DFT results

With PBEsol ΔSCF on HSE06 geometries, we obtain for a Si atom (bonded to 3 Si at 2.33 to 2.36 Å; 0.0 Å from the defect's centre; 1.1 Å into the Si from the interface) at a Si dangling bond (backed by three Si, a centre of the Pb family) (charge -1; 1.1 Å into the Si from the interface) in a stack of SiO2/Si(001) stack (structure 4) (remark: atoms' shifts narrowly missed their lab check; one small model of the interface; the frozen core made Si's shifts 12% too large in test molecules) a BE(Si 2p) − mean BE(Si 2p inside defect-free Si) of -1.36 eV, an initial-state part of ΔEB(Si 2p) w.r.t. the mean EB of interior sites in the Si with the defect absent of -1.38 eV and a final-state shift ΔEFS(Si 2p) from the mean line inside defect-free Si of 0.02 eV.
Calculations on a Si atom (bonded to 5 O at 1.65 to 1.74 Å; bonded to the added O; 1.9 Å into the amorphous SiO2 from the interface at the C face (000-1) of 4H-SiC) at interstitial O (charge -2; 0.6 Å into the amorphous SiO2 from the interface at the C face (000-1) of 4H-SiC) in a stack of N-incorporated SiO2 on the polar surfaces of 4H-SiC with PBEsol ΔSCF on HSE06 geometries (remark: atoms' shifts narrowly missed their lab check; one small model of the interface; a lower structure may be missing; the frozen core made Si's shifts 12% too large in test molecules; includes this model's interface dipole) yield a shift in the silicon 2p core-electron binding energy from its mean inside the pristine 4H-SiC of 0.38 eV, an initial-state contribution to the Si 2p core-level shift relative to the mean line position inside defect-free 4H-SiC of -0.72 eV and a screening term in ΔEB(Si 2p), with the mean line inside the defect-free 4H-SiC taken as zero of 1.10 eV.
With HSE06 ΔSCF on r²SCAN geometries, we obtain for a pair made of substitutional Zn and the F interstitial in Si (silicon) (charge -1, atom: Si with 3 Si at 2.31 to 2.34 Å, 1 Zn at 2.33 Å and 1 F at 2.94 Å, 2.3 Å from the defect) (remark: such values missed their lab check; one k-point can split like atoms by about 0.3 eV; the frozen core may make Si's shifts 10 to 20% too large) a change in silicon 2p binding energy from its perfect-crystal value of -1.14 eV.